First-principles data

CuPt-ordered Ga2AsSb in R3m, (11-20) surface, 10.4 Å film by PBE+D3(BJ) -> electron affinity χ 4.16 eV
ordered TiPtGe0.5Si0.5 in R3m, No. 160, (11-20) surface, 10.4 Å thick film by r²SCANh -> calculated smallest direct gap 0.592 eV